{"compound": "TiCo2Si", "space_group": "Fm-3m", "system": "(110) surface, 4.0 Å film", "method": "DFT-PBEsol", "remark": "doubtful", "net spin moment [μ_B/atom]": 0.0}
{"compound": "HfTiTaPd", "space_group": "P4mm, no. 99", "method": "mBEEF", "remark": "doubtful: it includes the strain energy of another functional's geometry", "formation enthalpy [eV/atom]": -0.4}